First-principles data

bare rutile TiO₂(110), ordered monolayer of the carboxylic acid C9H18O2 (R-COOH → RCOO* + H*, R = octyl, H* on a surface anion) | rev-vdW-DF2 (remark: not checked against measurements; sensitive to the slab's thickness; a small difference, which magnifies errors) | energy change per molecule added on taking the packing density from 2.61 to 3.49 per nm² (negative if energy is released): -2.1 eV
bare rutile SnO₂(110), ordered monolayer of the phosphonic acid C12H24F3O3P (R-PO(OH)2 → RPO3H* + H*, R = 12,12,12-trifluorododecyl, H* on a surface anion) | rev-vdW-DF2 (remark: not checked against measurements; sensitive to the slab's thickness; a small difference, which magnifies errors; at one density or more, not every molecule is bonded to the surface; at one density or more, a proton has passed between the heads, so the equation gives their average form) | energy change per molecule added on taking the packing density from 3.11 to 4.66 per nm² (negative if energy is released): -1.9 eV
bare tetragonal SrTiO3(001), SrO-ended, ordered monolayer of the alcohol C4H10O (R-OH → RO* + H*, R = butyl, H* on a surface anion) | rev-vdW-DF2 (remark: not checked against measurements; a small difference, which magnifies errors) | energy change per molecule added on taking the packing density from 3.30 to 4.95 per nm² (negative if energy is released): -1.2 eV